Formula; Case; Method; E_vac − E_F [eV]
C11b CuHf₂; (1 0 0) face; r2SCAN; 3.59